Simulation summary

With RPBE//rev-vdW-DF2, we obtain for the CH$_3$CH(CH$_3$)OH* → CH$_3$CH(CH$_3$)O* + H* step on ruthenium(0001) carrying 3.1 preadsorbed N,N'-dimethylacetamidinate (Me-amd) ligands per nm² (1.59 nm² cell, Me-amd: N,N'-dimethylacetamidinate) an E$_{TS}$ relative to the gas-phase reactant of 2.36 eV. With RPBE//rev-vdW-DF2, we obtain for dissociation of Ir(acac)(CO)$_2$* into Ir(CO)$_2$* and acac* on Ir(211) holding 5.5 H adatoms per nm² (1.82 nm² cell, acac: acetylacetonate) an E$_{TS}$ relative to the gas-phase reactant of -0.28 eV and a coverage-induced shift of the transition-state energy from its clean-surface value, both relative to the gas phase of 1.77 eV. With rev-vdW-DF2, we obtain for the dissociation of adsorbed NH$_3$ to adsorbed NH$_2$ and H on Mo(110) with 1.7 preadsorbed acetylacetonate ligands per nm² (1.75 nm² cell, acac: acetylacetonate) (remark: this method missed its lab check on clean surfaces' barriers; the search may have missed a lower arrangement of the layer; any barrier to entering the layer is left out) an E$_{TS}$ relative to the gas-phase reactant of -0.24 eV. Calculations on the reaction Rh(EtCp)(chd)* → Rh(cyclo[C(CHCH3)CHCHCHCH])(chd)* + H* on Rh(211) precovered with 7.9 O per nm² (1.78 nm² cell, chd: 1,3-cyclohexadiene) with RPBE//rev-vdW-DF2 (remark: the layer rearranges into a higher form than its reference, and a lower one may exist) yield an E$_{TS}$ relative to the gas-phase reactant of 2.60 eV. Calculations on the reaction Ni(PF3)4* → Ni(PF3)3* + PF3* on Al/Ni-terminated NiAl(110) precovered with 2.4 CH3 per nm² (1.64 nm² cell) with RPBE//rev-vdW-DF2 yield an E$_{TS}$ relative to the gas-phase reactant of 1.81 eV and a coverage-induced shift of the transition-state energy from its clean-surface value, both relative to the gas phase of 0.15 eV.